First-principles data

compound	system	functional	remark	energy measured from the midpoint of the two neighbouring charge states' energies (never thermodynamically stable if positive) [eV]
InGaZnO4 in the amorphous state	O vacancy holding one H (charge 0; as H on metal; the missing O was bonded to 1 Ga and 2 Zn; nearest metals Ga at 1.9 Å, Zn at 1.9 Å, Zn at 2.2 Å, Zn at 3.4 Å and Ga at 3.8 Å)	HSE	not checked against measurements; a learned potential made the glass; it may ionize in a larger cell	1.03